Relaxed structures from a DFT study of Ti substituting for Al at the coincidence interface of RhAl(110) with O-terminated α-quartz SiO2(0001)

They can include metastable forms and reference structures, such as a clean host or a free molecule. Learned potentials proposed many of the starting structures, and made any amorphous part.

A periodic cell (Al60O72Rh61Si30Ti), relaxed in r2SCAN with the first 38 atoms held:
224
Lattice="0 8.4245 0 -14.8926 0 0 0.5693 0.2004 23.4122" pbc="T T T"
Al -10.177 3.389 0.026
Al -4.3 7.672 0.021
Rh -2.67 1.131 0.125
Al -13.15 7.569 0.123
Rh -14.691 1.071 0.217
Rh -8.863 1.084 0.192
Rh -11.723 1.167 0.22
Rh -5.828 1.233 0.186
Rh -11.788 5.259 0.218
Rh -14.634 5.407 0.199
Rh -8.808 5.444 0.193
Rh -5.75 5.397 0.224
Rh -2.781 5.425 0.198
Si -7.641 7.001 20.704
Si -2.621 7.114 20.727
Si -10.2 2.523 20.787
Si -0.187 2.791 20.788
Si -5.125 2.963 20.756
Si -12.622 6.789 20.821
O -1.437 8.027 21.31
O -3.936 3.695 21.536
O -11.61 2.44 21.59
O -14.025 6.661 21.62
O -8.972 6.839 21.62
O -6.437 7.47 21.654
O -1.427 2.673 21.831
O -6.325 2.757 21.832
O -9.073 2.814 21.922
O -14.063 3.468 21.922
O -3.625 6.866 21.979
O -11.574 7.216 22.04
Al -0.347 7.653 22.608
Al -12.498 3.417 22.828
Al -9.851 7.687 22.899
Al -3.614 3.521 23.243
Al -6.742 3.625 23.315
Al -0.682 3.595 23.274
Al -6.664 7.776 23.361
Al -1.29 1.238 2.141
Al -7.279 1.259 2.137
Al -4.26 1.267 2.081
Rh -2.774 3.337 2.108
Rh -14.693 3.364 2.124
Al -7.256 5.483 2.131
Al -1.299 5.469 2.115
Al -10.226 1.249 2.175
Al -13.204 1.259 2.168
Rh -11.708 3.346 2.182
Rh -8.719 3.374 2.16
Rh -5.762 3.37 2.157
Al -13.2 5.449 2.193
Al -10.231 5.477 2.168
Al -4.266 5.467 2.152
Rh -14.707 7.538 2.184
Rh -11.682 7.565 2.182
Rh -8.731 7.58 2.186
Rh -5.76 7.595 2.161
Rh -2.794 7.595 2.162
Rh -14.694 1.25 4.241
Rh -2.791 1.273 4.243
Al -13.203 3.359 4.211
Al -10.226 3.37 4.224
Al -7.237 3.374 4.231
Al -4.276 3.363 4.194
Al -1.288 3.361 4.175
Rh -2.784 5.46 4.237
Al -13.201 7.57 4.204
Al -10.203 7.578 4.25
Al -7.258 7.585 4.225
Al -4.266 7.585 4.207
Al -1.305 7.568 4.215
Rh -11.708 1.26 4.281
Rh -8.733 1.283 4.281
Rh -5.761 1.267 4.256
Rh -14.7 5.467 4.264
Rh -11.707 5.476 4.281
Rh -8.729 5.475 4.28
Rh -5.763 5.488 4.267
Al -1.306 1.253 6.327
Rh -14.696 3.36 6.287
Rh -11.708 3.375 6.332
Rh -8.738 3.385 6.348
Rh -5.765 3.38 6.342
Rh -2.795 3.367 6.29
Rh -14.688 7.58 6.304
Rh -11.713 7.584 6.333
Rh -5.77 7.588 6.338
Rh -2.793 7.574 6.302
Al -13.199 1.259 6.358
Al -10.212 1.269 6.393
Al -7.243 1.268 6.394
Al -4.286 1.262 6.367
Al -13.2 5.473 6.373
Al -10.223 5.477 6.397
Al -7.248 5.485 6.399
Al -4.274 5.475 6.366
Al -1.301 5.471 6.356
Rh -8.728 7.591 6.354
Al -1.309 3.349 8.348
Rh -2.782 1.234 8.377
Rh -11.714 1.275 8.42
Rh 0.186 1.252 8.383
Al -13.213 3.355 8.407
Al -4.279 3.365 8.434
Rh -14.685 5.47 8.39
Rh -2.795 5.473 8.388
Al -13.212 7.592 8.437
Al -10.247 7.588 8.445
Al -4.317 7.577 8.447
Al -1.265 7.579 8.399
Rh -8.734 1.265 8.454
Rh -5.757 1.259 8.459
Al -10.236 3.373 8.485
Al -7.266 3.374 8.45
Rh -11.72 5.46 8.465
Rh -8.734 5.501 8.454
Rh -5.762 5.493 8.476
Al -7.228 7.605 8.524
Rh 0.102 3.424 10.299
Rh -11.812 3.249 10.419
Rh -8.744 3.328 10.4
Rh -5.752 3.296 10.418
Rh -2.79 3.414 10.358
Rh 0.175 7.416 10.42
Rh -8.794 7.541 10.408
Rh -2.731 7.476 10.357
Rh -11.785 7.556 10.386
Rh -5.704 7.599 10.553
Al -4.087 1.219 10.689
Rh -1.27 1.227 10.674
Al -10.293 1.29 10.707
Al -7.269 5.564 10.659
Ti -13.397 1.245 10.802
Al -13.214 5.431 10.787
Al -1.349 5.4 10.838
Al -10.191 5.471 10.762
Al -7.197 1.26 10.925
Al -4.26 5.507 10.865
O -9.843 0.297 12.133
O -12.64 4.457 12.2
O -7.079 4.638 12.181
O -4.072 1.407 12.537
O -10.381 5.653 12.503
O -13.456 1.415 12.583
O -7.59 1.451 12.648
Al -3.984 3.242 12.647
Al -1.707 7.484 12.581
O -4.581 5.082 12.675
O -1.413 5.641 12.696
O -5.479 7.609 12.786
Si -8.767 0.581 13.335
Si -11.476 4.795 13.308
Si -6.051 4.804 13.402
O -0.293 7.982 13.398
Si -4.502 0.167 13.519
O -2.536 3.367 13.558
Si -13.983 0.513 13.82
O -10.734 3.484 13.907
Si -1.615 4.598 13.948
O -8.157 7.63 13.932
O -5.439 3.325 13.98
O -3.016 7.798 13.978
O -12.708 8.083 14.334
O -0.215 4.015 14.501
O -9.556 1.273 14.573
O -12.199 5.513 14.564
O -6.768 5.508 14.656
O -4.933 0.929 14.891
O -14.509 1.455 15.011
O -2.308 5.504 15.105
Si -10.295 2.575 15.161
Si -7.701 6.755 15.19
Si -5.35 2.41 15.379
Si -12.624 6.84 15.358
Si -2.77 6.992 15.463
Si -0.142 2.835 15.614
O -11.629 2.238 16.017
O -6.797 2.412 16.028
O -9.041 6.321 16
O -14.07 6.681 16.067
O -1.608 2.614 16.243
O -9.256 3.289 16.191
O -4.196 6.959 16.16
O -4.225 3.058 16.334
O -6.767 7.538 16.253
O -1.626 7.686 16.354
O -11.531 7.134 16.498
O -13.995 3.278 16.754
Si -7.909 3.017 17.036
Si -10.053 6.958 17.098
Si -0.264 7.216 17.128
Si -5.434 7.341 17.135
Si -12.514 2.856 17.216
Si -2.854 2.937 17.203
O -7.393 4.412 17.642
O -9.582 8.422 17.578
O -11.86 4.21 17.787
O -5.146 0.32 17.876
O -2.576 4.314 18.002
O 0.282 8.494 17.952
O -0.564 6.003 18.141
O -5.556 6.145 18.202
O -2.982 1.737 18.268
O -8.095 1.99 18.263
O -12.606 1.75 18.389
O -10.124 6.028 18.427
Si -8.849 0.689 18.836
Si -6.46 4.97 18.838
Si -4.043 0.754 18.983
Si -11.063 4.864 19.018
Si -1.441 4.939 18.973
Si -13.611 0.69 19.059
O -5.543 3.784 19.419
O -0.47 3.77 19.544
O -3.296 7.836 19.454
O -7.822 8.075 19.501
O -10.167 3.75 19.738
O -12.71 7.951 19.717
O -9.903 1.151 19.984
O -7.354 5.556 20.036
O -12.125 5.436 20.113
O 0.432 1.424 20.223
O -4.713 1.478 20.243
O -2.111 5.667 20.23

A periodic cell (Al60O72Rh61Si30Ti), relaxed in r2SCAN with the first 38 atoms held:
224
Lattice="0 8.4245 0 -14.8926 0 0 0.5693 0.2004 23.4122" pbc="T T T"
Al -10.177 3.389 0.026
Al -4.3 7.672 0.021
Rh -2.67 1.131 0.125
Al -13.15 7.569 0.123
Rh -14.691 1.071 0.217
Rh -8.863 1.084 0.192
Rh -11.723 1.167 0.22
Rh -5.828 1.233 0.186
Rh -11.788 5.259 0.218
Rh -14.634 5.407 0.199
Rh -8.808 5.444 0.193
Rh -5.75 5.397 0.224
Rh -2.781 5.425 0.198
Si -7.641 7.001 20.704
Si -2.621 7.114 20.727
Si -10.2 2.523 20.787
Si -0.187 2.791 20.788
Si -5.125 2.963 20.756
Si -12.622 6.789 20.821
O -1.437 8.027 21.31
O -3.936 3.695 21.536
O -11.61 2.44 21.59
O -14.025 6.661 21.62
O -8.972 6.839 21.62
O -6.437 7.47 21.654
O -1.427 2.673 21.831
O -6.325 2.757 21.832
O -9.073 2.814 21.922
O -14.063 3.468 21.922
O -3.625 6.866 21.979
O -11.574 7.216 22.04
Al -0.347 7.653 22.608
Al -12.498 3.417 22.828
Al -9.851 7.687 22.899
Al -3.614 3.521 23.243
Al -6.742 3.625 23.315
Al -0.682 3.595 23.274
Al -6.664 7.776 23.361
Al -1.286 1.24 2.143
Al -7.277 1.261 2.136
Al -4.255 1.269 2.082
Rh -2.769 3.34 2.11
Rh -14.691 3.365 2.129
Al -7.254 5.485 2.13
Al -1.296 5.471 2.117
Al -13.204 1.261 2.17
Al -10.227 1.251 2.175
Rh -11.707 3.347 2.185
Rh -8.718 3.377 2.16
Rh -5.758 3.373 2.156
Al -13.199 5.451 2.195
Al -10.232 5.479 2.169
Al -4.262 5.469 2.153
Rh -14.703 7.541 2.191
Rh -11.683 7.567 2.185
Rh -8.731 7.582 2.187
Rh -5.756 7.597 2.162
Rh -2.789 7.596 2.163
Rh -2.779 1.276 4.247
Al -13.202 3.363 4.219
Al -10.226 3.373 4.225
Al -7.233 3.378 4.226
Al -4.266 3.366 4.193
Al -1.28 3.365 4.182
Rh -2.778 5.464 4.242
Al -13.198 7.574 4.212
Al -7.255 7.588 4.221
Al -4.257 7.588 4.207
Al -1.299 7.571 4.223
Rh -14.689 1.255 4.255
Rh -11.708 1.264 4.286
Rh -8.731 1.287 4.281
Rh -5.755 1.271 4.252
Rh -14.696 5.47 4.274
Rh -11.706 5.48 4.285
Rh -8.726 5.479 4.282
Rh -5.757 5.491 4.266
Al -10.204 7.582 4.253
Al -4.268 1.265 6.349
Rh -14.689 3.369 6.312
Rh -11.708 3.381 6.339
Rh -8.735 3.389 6.346
Rh -5.756 3.383 6.335
Rh -2.779 3.371 6.297
Rh -14.683 7.581 6.322
Rh -11.713 7.588 6.342
Rh -5.763 7.591 6.331
Rh -2.783 7.578 6.308
Al -13.196 1.262 6.375
Al -10.22 1.272 6.39
Al -7.238 1.272 6.385
Al -1.286 1.256 6.351
Al -13.199 5.479 6.386
Al -10.216 5.484 6.395
Al -7.24 5.49 6.399
Al -4.268 5.479 6.368
Al -1.294 5.475 6.368
Rh -8.723 7.599 6.354
Rh -14.671 1.248 8.425
Rh -2.773 1.231 8.382
Rh -11.706 1.284 8.433
Rh -5.737 1.262 8.44
Al -1.29 3.345 8.378
Al -13.211 3.376 8.429
Al -7.257 3.365 8.431
Al -4.271 3.369 8.414
Rh -2.789 5.476 8.392
Rh 0.205 5.484 8.424
Al -10.241 7.595 8.442
Al -4.317 7.574 8.435
Al -1.24 7.59 8.428
Rh -8.729 1.272 8.451
Al -10.223 3.383 8.471
Rh -11.708 5.47 8.458
Rh -8.721 5.511 8.462
Rh -5.759 5.491 8.49
Al -13.212 7.58 8.471
Al -7.216 7.624 8.516
Rh 0.119 3.402 10.339
Rh -11.763 3.284 10.403
Rh -8.719 3.331 10.398
Rh -5.754 3.29 10.421
Rh -2.821 3.421 10.356
Rh -2.746 7.482 10.353
Rh -11.747 7.559 10.389
Rh -8.773 7.551 10.409
Rh 0.177 7.444 10.494
Rh -5.703 7.61 10.56
Al -13.299 1.239 10.72
Al -4.084 1.217 10.693
Al -10.267 1.309 10.691
Rh -1.348 1.252 10.678
Al -7.264 5.572 10.671
Al -13.21 5.443 10.767
Al -1.331 5.391 10.826
Al -10.206 5.482 10.76
Ti -7.175 1.322 10.939
Al -4.229 5.519 10.88
O -9.8 0.332 12.132
O -12.63 4.486 12.185
O -7.097 4.647 12.199
O -13.401 1.483 12.448
O -10.359 5.658 12.508
O -4.082 1.41 12.55
Al -3.987 3.245 12.645
Al -1.772 7.453 12.564
O -7.548 1.441 12.731
O -4.59 5.086 12.682
O -1.432 5.634 12.703
O -5.476 7.607 12.815
O -0.214 7.996 13.046
Si -11.472 4.81 13.301
Si -8.775 0.568 13.375
Si -6.058 4.807 13.411
Si -4.5 0.175 13.537
Si -13.959 0.556 13.621
O -2.558 3.365 13.584
O -10.741 3.496 13.915
O -5.447 3.326 13.985
Si -1.628 4.593 13.955
O -8.162 7.62 13.95
O -2.996 7.81 13.991
O -12.74 8.097 14.236
O -0.228 4.006 14.499
O -12.2 5.54 14.548
O -9.562 1.277 14.591
O -6.772 5.502 14.674
O 0.271 1.402 14.831
O -4.926 0.935 14.91
O -2.309 5.507 15.113
Si -10.301 2.588 15.168
Si -7.709 6.742 15.211
Si -12.639 6.888 15.298
Si -5.351 2.418 15.388
Si -0.176 2.76 15.543
Si -2.776 6.989 15.478
O -11.624 2.222 16.019
O -6.804 2.413 16.027
O -9.059 6.319 16.003
O -14.082 6.722 16.016
O -1.633 2.556 16.205
O -9.261 3.299 16.195
O -4.209 6.961 16.155
O -4.234 3.07 16.346
O -6.779 7.535 16.268
O -11.542 7.204 16.433
O -1.633 7.688 16.363
O -14.022 3.141 16.699
Si -7.913 3.018 17.04
Si -10.09 6.97 17.078
Si -0.255 7.222 17.114
Si -5.44 7.343 17.143
Si -12.535 2.821 17.207
Si -2.847 2.926 17.191
O -7.394 4.413 17.644
O -9.595 8.417 17.586
O -11.939 4.201 17.783
O -5.146 0.322 17.877
O 0.287 8.498 17.942
O -2.536 4.308 17.969
O -0.531 5.996 18.121
O -5.554 6.144 18.206
O -2.983 1.742 18.272
O -8.102 1.985 18.26
O -12.593 1.735 18.398
O -10.194 6.019 18.388
Si -8.853 0.684 18.838
Si -6.46 4.969 18.841
Si -4.043 0.757 18.986
Si -11.109 4.846 19.002
Si -1.421 4.941 18.957
Si -13.612 0.685 19.061
O -5.542 3.783 19.418
O -0.457 3.774 19.543
O -3.297 7.839 19.455
O -7.822 8.07 19.495
O -10.195 3.736 19.713
O -12.712 7.943 19.712
O -9.898 1.146 19.992
O -7.358 5.554 20.036
O -12.141 5.428 20.118
O 0.428 1.422 20.22
O -4.716 1.477 20.244
O -2.107 5.675 20.203

A periodic cell (Al60O72Rh61Si30Ti), relaxed in r2SCAN with the first 38 atoms held:
224
Lattice="0 8.4245 0 -14.8926 0 0 0.5693 0.2004 23.4122" pbc="T T T"
Al -10.177 3.389 0.026
Al -4.3 7.672 0.021
Rh -2.67 1.131 0.125
Al -13.15 7.569 0.123
Rh -14.691 1.071 0.217
Rh -8.863 1.084 0.192
Rh -11.723 1.167 0.22
Rh -5.828 1.233 0.186
Rh -11.788 5.259 0.218
Rh -14.634 5.407 0.199
Rh -8.808 5.444 0.193
Rh -5.75 5.397 0.224
Rh -2.781 5.425 0.198
Si -7.641 7.001 20.704
Si -2.621 7.114 20.727
Si -10.2 2.523 20.787
Si -0.187 2.791 20.788
Si -5.125 2.963 20.756
Si -12.622 6.789 20.821
O -1.437 8.027 21.31
O -3.936 3.695 21.536
O -11.61 2.44 21.59
O -14.025 6.661 21.62
O -8.972 6.839 21.62
O -6.437 7.47 21.654
O -1.427 2.673 21.831
O -6.325 2.757 21.832
O -9.073 2.814 21.922
O -14.063 3.468 21.922
O -3.625 6.866 21.979
O -11.574 7.216 22.04
Al -0.347 7.653 22.608
Al -12.498 3.417 22.828
Al -9.851 7.687 22.899
Al -3.614 3.521 23.243
Al -6.742 3.625 23.315
Al -0.682 3.595 23.274
Al -6.664 7.776 23.361
Al -1.287 1.239 2.144
Al -7.279 1.26 2.136
Al -4.255 1.269 2.082
Rh -2.768 3.339 2.109
Rh -14.69 3.364 2.13
Al -7.255 5.484 2.13
Al -1.295 5.47 2.117
Al -10.228 1.25 2.176
Al -13.202 1.26 2.17
Rh -11.708 3.347 2.187
Rh -8.72 3.375 2.16
Rh -5.758 3.372 2.155
Al -13.199 5.45 2.196
Al -10.232 5.478 2.17
Al -4.262 5.468 2.153
Rh -14.702 7.541 2.191
Rh -11.684 7.566 2.187
Rh -8.733 7.581 2.186
Rh -5.757 7.597 2.16
Rh -2.789 7.595 2.162
Rh -2.781 1.275 4.244
Al -13.201 3.361 4.223
Al -10.227 3.371 4.228
Al -7.235 3.376 4.225
Al -4.267 3.364 4.194
Al -1.282 3.363 4.183
Rh -2.778 5.462 4.241
Al -13.198 7.572 4.216
Al -7.257 7.587 4.219
Al -4.258 7.588 4.207
Al -1.298 7.57 4.221
Rh -14.685 1.253 4.254
Rh -11.709 1.262 4.29
Rh -8.735 1.285 4.28
Rh -5.758 1.27 4.251
Rh -14.696 5.468 4.275
Rh -11.707 5.478 4.287
Rh -8.728 5.477 4.279
Rh -5.759 5.49 4.264
Al -10.206 7.58 4.255
Al -1.276 1.255 6.335
Rh -14.689 3.366 6.315
Rh -11.708 3.377 6.344
Rh -8.734 3.387 6.345
Rh -5.761 3.381 6.334
Rh -2.781 3.361 6.295
Rh -14.683 7.576 6.325
Rh -11.715 7.586 6.347
Rh -5.768 7.593 6.328
Rh -2.783 7.583 6.301
Al -13.199 1.258 6.387
Al -10.217 1.27 6.399
Al -7.245 1.27 6.381
Al -4.28 1.265 6.355
Al -13.2 5.475 6.39
Al -10.219 5.48 6.395
Al -7.242 5.489 6.395
Al -4.268 5.477 6.359
Al -1.296 5.472 6.367
Rh -8.726 7.594 6.352
Rh -14.682 1.242 8.435
Rh -2.759 1.23 8.373
Rh -11.705 1.278 8.44
Rh -8.728 1.268 8.449
Al -1.286 3.35 8.385
Al -13.211 3.369 8.435
Al -7.256 3.377 8.439
Al -4.285 3.361 8.421
Rh -8.725 5.504 8.45
Rh -2.793 5.474 8.37
Rh 0.205 5.478 8.431
Al -10.237 7.59 8.446
Al -4.323 7.584 8.422
Al -1.234 7.581 8.432
Rh -5.755 1.26 8.452
Al -10.218 3.379 8.484
Rh -11.711 5.467 8.46
Rh -5.756 5.5 8.471
Al -13.213 7.578 8.482
Al -7.222 7.606 8.517
Rh 0.125 3.377 10.347
Rh -2.752 7.409 10.345
Rh -11.764 3.278 10.406
Rh -8.71 3.329 10.397
Rh -5.75 3.313 10.415
Rh -2.825 3.465 10.356
Rh -11.738 7.545 10.396
Rh -8.773 7.54 10.407
Rh 0.177 7.447 10.503
Rh -5.696 7.593 10.554
Al -13.273 1.223 10.713
Ti -3.994 1.195 10.693
Rh -1.443 1.246 10.717
Al -10.249 1.309 10.7
Al -7.271 5.557 10.663
Al -13.206 5.44 10.768
Al -10.183 5.46 10.763
Al -7.162 1.264 10.927
Al -1.296 5.374 10.861
Al -4.28 5.497 10.892
O -9.836 0.308 12.129
O -12.631 4.482 12.184
O -7.091 4.636 12.191
O -13.418 1.498 12.433
O -10.361 5.655 12.505
O -4.032 1.424 12.613
O -7.575 1.451 12.646
Al -1.783 7.458 12.567
Al -3.971 3.273 12.667
O -4.596 5.095 12.709
O -1.426 5.643 12.726
O -5.463 7.631 12.803
O -0.216 8.006 13.017
Si -8.756 0.587 13.328
Si -11.476 4.814 13.301
Si -6.07 4.793 13.418
Si -4.496 0.173 13.564
Si -13.966 0.565 13.607
O -2.557 3.385 13.626
O -10.754 3.501 13.923
O -8.153 7.635 13.93
O -5.45 3.317 13.991
Si -1.616 4.606 13.983
O -2.994 7.808 14.009
O -12.75 8.11 14.227
O -0.215 4.012 14.513
O -12.208 5.554 14.539
O -9.538 1.291 14.562
O -6.788 5.502 14.667
O 0.25 1.4 14.815
O -4.935 0.927 14.932
O -2.284 5.52 15.146
Si -10.289 2.581 15.157
Si -7.719 6.756 15.193
Si -12.647 6.901 15.291
Si -5.354 2.417 15.398
Si -0.172 2.757 15.547
Si -2.773 6.996 15.5
O -11.606 2.202 16.02
O -6.802 2.416 16.041
O -9.069 6.334 15.986
O -14.092 6.736 16.007
O -1.624 2.561 16.22
O -9.26 3.3 16.192
O -4.212 6.958 16.163
O -4.23 3.071 16.346
O -6.784 7.532 16.262
O -11.552 7.213 16.43
O -1.639 7.707 16.385
O -14.006 3.119 16.696
Si -7.919 3.02 17.044
Si -10.097 6.975 17.069
Si -0.255 7.229 17.118
Si -5.45 7.342 17.143
Si -12.517 2.809 17.203
Si -2.846 2.927 17.196
O -9.601 8.419 17.586
O -7.404 4.415 17.651
O -11.932 4.194 17.777
O -5.153 0.32 17.88
O 0.295 8.5 17.947
O -2.539 4.308 17.977
O -0.529 5.996 18.119
O -5.562 6.145 18.208
O -2.987 1.741 18.273
O -8.109 1.986 18.264
O -12.579 1.733 18.404
O -10.196 6.019 18.377
Si -8.858 0.683 18.838
Si -6.464 4.968 18.843
Si -4.047 0.755 18.986
Si -11.107 4.846 18.996
Si -1.419 4.943 18.958
Si -13.605 0.688 19.064
O -5.543 3.783 19.418
O -0.456 3.775 19.543
O -3.3 7.838 19.456
O -7.825 8.067 19.493
O -10.196 3.738 19.715
O -12.708 7.946 19.717
O -9.899 1.144 19.996
O -7.358 5.552 20.043
O -12.141 5.43 20.112
O 0.432 1.424 20.221
O -4.717 1.476 20.246
O -2.102 5.677 20.205

A periodic cell (Al60O72Rh61Si30Ti), relaxed in r2SCAN with the first 38 atoms held:
224
Lattice="0 8.4245 0 -14.8926 0 0 0.5693 0.2004 23.4122" pbc="T T T"
Al -10.177 3.389 0.026
Al -4.3 7.672 0.021
Rh -2.67 1.131 0.125
Al -13.15 7.569 0.123
Rh -14.691 1.071 0.217
Rh -8.863 1.084 0.192
Rh -11.723 1.167 0.22
Rh -5.828 1.233 0.186
Rh -11.788 5.259 0.218
Rh -14.634 5.407 0.199
Rh -8.808 5.444 0.193
Rh -5.75 5.397 0.224
Rh -2.781 5.425 0.198
Si -7.641 7.001 20.704
Si -2.621 7.114 20.727
Si -10.2 2.523 20.787
Si -0.187 2.791 20.788
Si -5.125 2.963 20.756
Si -12.622 6.789 20.821
O -1.437 8.027 21.31
O -3.936 3.695 21.536
O -11.61 2.44 21.59
O -14.025 6.661 21.62
O -8.972 6.839 21.62
O -6.437 7.47 21.654
O -1.427 2.673 21.831
O -6.325 2.757 21.832
O -9.073 2.814 21.922
O -14.063 3.468 21.922
O -3.625 6.866 21.979
O -11.574 7.216 22.04
Al -0.347 7.653 22.608
Al -12.498 3.417 22.828
Al -9.851 7.687 22.899
Al -3.614 3.521 23.243
Al -6.742 3.625 23.315
Al -0.682 3.595 23.274
Al -6.664 7.776 23.361
Al -1.29 1.237 2.144
Al -7.281 1.258 2.136
Al -4.258 1.266 2.083
Rh -2.773 3.337 2.11
Rh -14.696 3.362 2.129
Al -7.257 5.482 2.129
Al -1.299 5.468 2.117
Al -10.23 1.247 2.175
Al -13.207 1.257 2.17
Rh -11.712 3.344 2.183
Rh -8.722 3.373 2.159
Rh -5.761 3.369 2.156
Al -13.202 5.447 2.194
Al -10.235 5.476 2.168
Al -4.265 5.466 2.153
Rh -14.708 7.538 2.188
Rh -11.686 7.564 2.184
Rh -8.734 7.579 2.185
Rh -5.76 7.595 2.161
Rh -2.794 7.594 2.165
Al -13.206 3.356 4.216
Al -10.233 3.367 4.223
Al -7.241 3.372 4.223
Al -4.273 3.361 4.195
Al -1.289 3.359 4.182
Rh -2.784 5.459 4.243
Al -13.204 7.569 4.21
Al -7.261 7.584 4.221
Al -4.266 7.585 4.208
Al -1.305 7.567 4.221
Rh -14.696 1.248 4.253
Rh -11.713 1.258 4.286
Rh -8.738 1.281 4.28
Rh -5.762 1.266 4.254
Rh -2.788 1.271 4.25
Rh -14.702 5.464 4.272
Rh -11.713 5.474 4.282
Rh -8.733 5.474 4.276
Rh -5.764 5.487 4.264
Al -10.209 7.576 4.25
Rh -14.696 3.357 6.304
Rh -11.716 3.372 6.338
Rh -8.744 3.381 6.341
Rh -5.772 3.377 6.331
Rh -2.792 3.362 6.297
Rh -14.691 7.574 6.319
Rh -11.72 7.58 6.338
Rh -8.733 7.59 6.35
Rh -5.772 7.586 6.333
Rh -2.793 7.575 6.31
Al -13.202 1.254 6.374
Al -10.223 1.265 6.398
Al -7.249 1.264 6.386
Al -4.286 1.259 6.364
Al -1.297 1.251 6.351
Al -13.207 5.469 6.382
Al -10.226 5.475 6.389
Al -7.252 5.485 6.39
Al -4.275 5.473 6.362
Al -1.303 5.467 6.364
Rh -14.681 1.242 8.422
Rh -11.715 1.273 8.436
Rh -2.783 1.252 8.39
Al -1.288 3.341 8.371
Al -13.222 3.366 8.428
Al -7.279 3.373 8.431
Al -4.306 3.364 8.407
Rh -8.737 5.499 8.443
Rh -2.799 5.452 8.389
Rh 0.195 5.466 8.415
Al -10.251 7.585 8.442
Al -4.325 7.574 8.437
Al -1.259 7.585 8.411
Rh -8.737 1.259 8.454
Rh -5.766 1.255 8.453
Al -10.235 3.372 8.479
Rh -11.719 5.459 8.454
Rh -5.769 5.493 8.467
Al -13.214 7.569 8.455
Al -7.235 7.6 8.516
Rh 0.1 3.385 10.344
Rh -2.74 7.452 10.347
Rh -11.79 3.266 10.405
Rh -8.74 3.333 10.392
Rh -5.78 3.294 10.39
Rh -2.847 3.405 10.385
Rh 0.168 7.437 10.447
Rh -11.764 7.539 10.387
Rh -8.795 7.527 10.402
Rh -5.721 7.59 10.55
Al -13.324 1.216 10.731
Al -4.104 1.165 10.658
Rh -1.336 1.224 10.7
Al -10.274 1.3 10.694
Al -7.278 5.551 10.654
Al -13.216 5.431 10.764
Al -1.331 5.383 10.831
Al -10.204 5.454 10.759
Al -4.278 5.537 10.845
Al -7.209 1.255 10.904
O -9.854 0.303 12.123
O -12.649 4.48 12.192
O -7.043 4.618 12.164
O -4.073 1.344 12.53
O -13.431 1.456 12.454
O -10.375 5.652 12.501
O -7.591 1.443 12.63
Ti -3.791 3.247 12.559
Al -1.74 7.496 12.555
O -4.566 5.096 12.682
O -1.361 5.663 12.715
O -5.508 7.578 12.814
O -0.262 8.024 13.23
Si -8.772 0.584 13.32
Si -11.486 4.811 13.303
Si -6.046 4.786 13.408
Si -4.527 0.132 13.536
O -2.374 3.387 13.619
Si -13.953 0.571 13.676
O -10.759 3.499 13.921
O -8.171 7.635 13.928
O -5.469 3.328 14.004
Si -1.481 4.679 14.003
O -3.014 7.794 13.983
O -12.721 8.116 14.267
O -12.206 5.551 14.547
O -9.55 1.29 14.555
O -0.111 4.085 14.582
O -6.781 5.51 14.641
O -4.931 0.927 14.895
O 0.362 1.479 14.884
O -2.266 5.529 15.128
Si -10.29 2.583 15.157
Si -7.709 6.757 15.181
Si -12.629 6.895 15.314
Si -5.352 2.41 15.383
Si -2.763 7.012 15.478
Si -0.111 2.812 15.607
O -11.607 2.219 16.029
O -9.047 6.329 15.996
O -14.075 6.728 16.03
O -6.784 2.39 16.062
O -1.593 2.608 16.21
O -9.244 3.293 16.182
O -4.192 6.952 16.159
O -6.764 7.534 16.242
O -4.202 3.056 16.314
O -1.623 7.72 16.361
O -11.534 7.188 16.456
O -13.99 3.171 16.791
Si -7.908 3.016 17.043
Si -10.07 6.974 17.081
Si -0.25 7.24 17.119
Si -5.436 7.341 17.132
Si -12.486 2.825 17.236
Si -2.832 2.932 17.186
O -7.392 4.415 17.641
O -9.582 8.428 17.578
O -11.873 4.205 17.785
O -5.137 0.321 17.866
O 0.303 8.515 17.942
O -2.544 4.311 17.978
O -0.547 6.014 18.122
O -5.557 6.149 18.201
O -2.969 1.735 18.253
O -8.107 1.999 18.276
O -12.551 1.735 18.424
O -10.157 6.037 18.404
Si -8.852 0.69 18.84
Si -6.46 4.972 18.838
Si -4.035 0.758 18.975
Si -11.073 4.863 19.013
Si -1.424 4.947 18.96
Si -13.595 0.694 19.064
O -5.542 3.788 19.42
O -0.46 3.78 19.546
O -3.293 7.841 19.453
O -7.822 8.074 19.499
O -10.172 3.75 19.733
O -12.71 7.943 19.715
O -9.904 1.146 19.991
O -7.357 5.556 20.034
O -12.129 5.433 20.114
O 0.435 1.428 20.217
O -4.708 1.483 20.231
O -2.109 5.674 20.21
